Q: What does DFT-PBEsol give for Hg5Se4Te in R3m?
A: The mean atomic volume is 29.9 Å3/atom.